{"compound": "monoclinic V2Mo4Ge3C3", "space_group": "C2/c, No. 15", "method": "r2SCAN meta-GGA", "free-carrier plasma frequency [eV]": 4.43, "square root of the mean-square Fermi velocity [×10⁵ m/s]": 4.26, "ρ_0λ product [×10⁻¹⁶ Ω m²]": 11.1, "minimum plasma frequency [eV]": 3.72, "maximum plasma energy ħω_p [eV]": 4.78, "ρλ along the most favorable axis [×10⁻¹⁶ Ω m²]": 9.21}
{"compound": "hexagonal Y5Ge3S", "space_group": "P63/mcm, No. 193", "method": "r2SCAN meta-GGA", "free-carrier plasma frequency [eV]": 1.61, "square root of the mean-square Fermi velocity [×10⁵ m/s]": 2.30, "ρ_0λ product [×10⁻¹⁶ Ω m²]": 47.6, "minimum plasma frequency [eV]": 1.54, "maximum plasma energy ħω_p [eV]": 1.73, "ρλ along the most favorable axis [×10⁻¹⁶ Ω m²]": 39.3}
{"compound": "cubic Y2CuZn", "space_group": "Fm-3m, No. 225", "method": "r2SCAN meta-GGA", "free-carrier plasma frequency [eV]": 4.41, "square root of the mean-square Fermi velocity [×10⁵ m/s]": 4.73, "ρ_0λ product [×10⁻¹⁶ Ω m²]": 12.7}
{"compound": "orthorhombic TiV2Ga3", "space_group": "Cmmm, No. 65", "method": "r2SCAN meta-GGA", "free-carrier plasma frequency [eV]": 3.52, "square root of the mean-square Fermi velocity [×10⁵ m/s]": 4.11, "ρ_0λ product [×10⁻¹⁶ Ω m²]": 17.3, "minimum plasma frequency [eV]": 2.54, "maximum plasma energy ħω_p [eV]": 4.37, "ρλ along the most favorable axis [×10⁻¹⁶ Ω m²]": 11.7}